Q: What does LDA give for LiSbO$_2$ [P4/nmm]?
A: The m$_e$* is 0.26 mₑ.

Q: What does LDA give for ordered Hf$_{0.2}$Zr$_{0.8}$N [I4/mmm] (under biaxial strain of -2.4% in the (001) plane)?
A: The density of states within about 0.2 eV of the Fermi energy is 0.294 states/eV per atom, the elastic strain energy is 31.00 meV/atom and the average in-plane stress (σ$_{xx}$ + σ$_{yy}$)/2 (tensile > 0) is -19.55 GPa.

Q: What does r2SCAN give for Rb$_2$TiCl$_5$ [P4/mmm]?
A: The ΔE$_f$ is -2.11 eV per atom.

Task: estimate the SCAN result for HfW4Si3C8 [P3m1] (+3% biaxial strain in the (0001) plane).
Answer: density of states within about 0.4 eV of the Fermi energy 0.455 states/eV per atom

Task: estimate the SevenNet-0 (machine-learned potential) result for Rh4CoAl5 [P4/mmm].
Answer: ΔE$_f$ -1.01 eV per atom

Q: What does SevenNet-l3i5 (machine-learned potential) give for V$_2$AlO$_6$ [C2/m] (remark: doubtful: it relaxed to a cell whose proportions differ from the given one's by over 8%)?
A: The lowest q = 0 optical phonon frequency ν$_{opt}$ (minus sign if imaginary) is -535.7 cm⁻¹.

Task: estimate the r2SCAN result for MnSn6 [Cmcm] (at 1 GPa).
Answer: a 8.973 Å, unit-cell parameter b 6.722 Å, cell length c 11.62 Å, density ρ 7.272 g/cm3, average nearest-neighbour interatomic distance 2.897 Å and shortest Mn–neighbor distance in the first coordination shell 2.812 Å

Q: What does SevenNet-l3i5 (machine-learned potential) give for the Ti-Zn-Cd compound TiZnCd2 [P4/mmm, #123]?
A: The stiffness matrix element C44 is 33.87 GPa and the Poisson's ratio (Voigt–Reuss–Hill average) is 0.357.